{"compound": "Sr₂Ca₃Zn₄", "space_group": "#14", "method": "r²SCAN", "elastic modulus c46 [GPa]": 1.5}
{"compound": "CuCrF6", "space_group": "P-1", "method": "r²SCAN+U", "avg. Bader vol. (Cu) [Å³]": 8.7, "avg. Bader vol. (Cr) [Å³]": 6.4, "avg. Bader vol. (F) [Å³]": 13.1}